compound; space group; method; remark; result; expt.
monoclinic Ir7Co3; C2/m; r²SCAN; -; "elongation of the equilibrium shape 1.02; flatness of the equilibrium shape 1; mean surface energy of the equilibrium shape 2.41 J/m²; formation energy of a 5 nm particle 0.306 eV per atom; sphericity of the equilibrium shape 0.91"; -
Zr3Te; I-4; r²SCAN; -; "elongation of the equilibrium shape 1; flatness of the equilibrium shape 1.14; share of the equilibrium shape on its main form of face 26 %; mean surface energy of the equilibrium shape 1.35 J/m²; formation energy of a 5 nm particle -0.337 eV per atom; sphericity of the equilibrium shape 0.96"; -
trigonal YLaTeO6; P321; r²SCAN; -; "elongation of the equilibrium shape 1; flatness of the equilibrium shape 1.05; share of the equilibrium shape on its main form of face 70 %; mean surface energy of the equilibrium shape 1.13 J/m²; formation energy of a 5 nm particle -2.636 eV per atom; sphericity of the equilibrium shape 0.93"; -
monoclinic Nd18K2Te21; C2/m; r2SCAN+rVV10; -; "elongation of the equilibrium shape 1; flatness of the equilibrium shape 2.01; share of the equilibrium shape on its main form of face 41 %; mean surface energy of the equilibrium shape 0.45 J/m²; formation energy of a 5 nm particle -1.534 eV per atom; sphericity of the equilibrium shape 0.78"; -
trigonal Ti36GaO18; P-3m1; r²SCAN; -; "elongation of the equilibrium shape 1; flatness of the equilibrium shape 1.1; share of the equilibrium shape on its main form of face 55 %; mean surface energy of the equilibrium shape 1.98 J/m²; formation energy of a 5 nm particle -1.741 eV per atom; sphericity of the equilibrium shape 0.88"; -
Hf2BN; Cmcm; r²SCAN; -; "elongation of the equilibrium shape 1.01; flatness of the equilibrium shape 1.18; share of the equilibrium shape on its main form of face 53 %; mean surface energy of the equilibrium shape 2.04 J/m²; formation energy of a 5 nm particle -1.128 eV per atom; sphericity of the equilibrium shape 0.87"; -
bcc V; -; r²SCAN; -; "elongation of the equilibrium shape 1; flatness of the equilibrium shape 1; mean surface energy of the equilibrium shape 2.69 J/m²; formation energy of a 5 nm particle 0.273 eV per atom; sphericity of the equilibrium shape 0.98"; mean surface energy = 2.5 J/m² (bcc)
orthorhombic CuAsSe; Pnma; r2SCAN+rVV10; -; "elongation of the equilibrium shape 1.01; flatness of the equilibrium shape 1.06; share of the equilibrium shape on its main form of face 17 %; mean surface energy of the equilibrium shape 0.57 J/m²; formation energy of a 5 nm particle -0.065 eV per atom; sphericity of the equilibrium shape 0.96"; -
rhombohedral Hf3Sc2KB8O2; R-3m; r²SCAN; -; "elongation of the equilibrium shape 1; share of the equilibrium shape on its main form of face 72 %; sphericity of the equilibrium shape 0.61"; -
Cs2Sb3As3Te; P21/c; r2SCAN+rVV10; -; "elongation of the equilibrium shape 1.12; flatness of the equilibrium shape 1.01; share of the equilibrium shape on its main form of face 24 %; sphericity of the equilibrium shape 0.95"; -
monoclinic BiO2; C2/c; r²SCAN; -; "elongation of the equilibrium shape 1.25; flatness of the equilibrium shape 1.05; share of the equilibrium shape on its main form of face 32 %; mean surface energy of the equilibrium shape 0.73 J/m²; formation energy of a 5 nm particle -1.015 eV per atom; sphericity of the equilibrium shape 0.92"; -
cubic GaSi23; Pm-3n; r²SCAN; with most of the surface rearranged; "elongation of the equilibrium shape 1; flatness of the equilibrium shape 1; mean surface energy of the equilibrium shape 1.05 J/m²; formation energy of a 5 nm particle 0.310 eV per atom; sphericity of the equilibrium shape 0.97"; -
Sc5SiSe5; C2/m; r2SCAN+rVV10; -; "elongation of the equilibrium shape 1.06; flatness of the equilibrium shape 1.06; share of the equilibrium shape on its main form of face 34 %; mean surface energy of the equilibrium shape 0.76 J/m²; formation energy of a 5 nm particle -1.621 eV per atom; sphericity of the equilibrium shape 0.83"; -
cubic W7Ta; Im-3m; r²SCAN; -; "elongation of the equilibrium shape 1; flatness of the equilibrium shape 1; share of the equilibrium shape on its main form of face 55 %; mean surface energy of the equilibrium shape 3.60 J/m²; formation energy of a 5 nm particle 0.397 eV per atom; sphericity of the equilibrium shape 0.96"; -
monoclinic V5S8; C2/m; r²SCAN; -; "elongation of the equilibrium shape 1.28; flatness of the equilibrium shape 1.09; share of the equilibrium shape on its main form of face 65 %; mean surface energy of the equilibrium shape 0.51 J/m²; formation energy of a 5 nm particle -1.120 eV per atom"; -
sillimanite (Al2SiO5); -; r²SCAN; -; "elongation of the equilibrium shape 1.09; flatness of the equilibrium shape 2.1; share of the equilibrium shape on its main form of face 45 %; mean surface energy of the equilibrium shape 1.29 J/m²; formation energy of a 5 nm particle -3.080 eV per atom; sphericity of the equilibrium shape 0.82"; -
antiperovskite Ba3SnO; Pm-3m; r2SCAN+rVV10; -; "elongation of the equilibrium shape 1; flatness of the equilibrium shape 1; mean surface energy of the equilibrium shape 0.67 J/m²; formation energy of a 5 nm particle -1.504 eV per atom; sphericity of the equilibrium shape 0.95"; -
cubic ordered Ga0.75Al0.25Sb; P-43m; r2SCAN+rVV10; -; "elongation of the equilibrium shape 1; flatness of the equilibrium shape 1; share of the equilibrium shape on its main form of face 71 %; mean surface energy of the equilibrium shape 0.73 J/m²; formation energy of a 5 nm particle -0.047 eV per atom; sphericity of the equilibrium shape 0.95"; -
tetragonal AlCd; P4/nmm; r2SCAN+rVV10; -; "elongation of the equilibrium shape 1; flatness of the equilibrium shape 1.07; mean surface energy of the equilibrium shape 0.73 J/m²; formation energy of a 5 nm particle 0.176 eV per atom; sphericity of the equilibrium shape 0.91; share of the equilibrium shape on {0001} 8 %"; -
CsSc4Ir12Zn2Sn2; Cmmm; r²SCAN; -; "elongation of the equilibrium shape 1.01; flatness of the equilibrium shape 7.84; share of the equilibrium shape on its main form of face 80 %; mean surface energy of the equilibrium shape 0.46 J/m²; formation energy of a 5 nm particle -0.360 eV per atom; sphericity of the equilibrium shape 0.50"; -
monoclinic NbPo2; C2/m; r2SCAN+rVV10; -; "elongation of the equilibrium shape 1.07; flatness of the equilibrium shape 2.42; share of the equilibrium shape on its main form of face 44 %; mean surface energy of the equilibrium shape 0.40 J/m²; formation energy of a 5 nm particle -0.148 eV per atom; sphericity of the equilibrium shape 0.80"; -
triclinic Hf8Ba16S35; P1; r2SCAN+rVV10; -; "elongation of the equilibrium shape 1.11; flatness of the equilibrium shape 1.78; share of the equilibrium shape on its main form of face 50 %; mean surface energy of the equilibrium shape 0.50 J/m²; formation energy of a 5 nm particle -2.006 eV per atom"; -
LaV3O9; P21/m; r²SCAN; -; "elongation of the equilibrium shape 1.03; flatness of the equilibrium shape 1.4; share of the equilibrium shape on its main form of face 32 %; mean surface energy of the equilibrium shape 0.48 J/m²; formation energy of a 5 nm particle -2.782 eV per atom; sphericity of the equilibrium shape 0.89"; -
ZrTa2SnC2; R-3m; r²SCAN; -; "elongation of the equilibrium shape 1; flatness of the equilibrium shape 4.31; share of the equilibrium shape on its main form of face 70 %; mean surface energy of the equilibrium shape 0.88 J/m²; formation energy of a 5 nm particle -0.496 eV per atom; sphericity of the equilibrium shape 0.63"; -